1. low-density a-InGaZnO$_{4}$ model with ρ = 4.75 g·cm⁻³, O vacancy (charge +1; the missing O was bonded to 2 In and 1 Ga; nearest metals Ga at 1.7 Å, In at 2.0 Å, In at 2.3 Å, Ga at 3.3 Å and Zn at 3.8 Å): LAK on r2SCAN geometries (remark: not checked against measurements; a learned potential made the glass; this form is never the stable one in HSE06) standard deviation of the whole ESR pattern from In, Ga and H hyperfine splittings 115.0 mT, standard deviation of the whole ESR pattern from In, Ga and H hyperfine splittings (without the nucleus that adds most) 37.7 mT, participation ratio of the spin (as a share of a cell of about 170 atoms) 0.067